Within a learned potential, MgAu9 (space group P-3m1) (pair: Au Mg) is found to have a lowest energy to swap two atoms with a machine-learned force field (MLFF-optimized cells, not reoptimized by DFT) of -0.16 eV and an E(lowest other ordering) − E(crystal) from an ML potential (ML-relaxed cells without DFT relaxation, smallest cells only unless clearly negative in another) of -1 meV/atom. Sc2MgZrAs4 (space group I4/mmm) (pair: Mg Zr) was studied in a learned potential, where its lowest energy to swap two atoms with a machine-learned force field (MLFF-optimized cells, not reoptimized by DFT) equals 0.03 eV and its E(lowest other ordering) − E(crystal) from an ML potential (ML-relaxed cells without DFT relaxation, smallest cells only unless clearly negative in another) equals -8 meV/atom.